DFT results

With HSEsol, we obtain for YLu2ScO6 (space group #146) (remark: doubtful: it includes the strain energy of another functional's geometry) a formation energy referenced to the R3 phases of YSc3O6 and YLu3O6 of 6.143 meV/atom.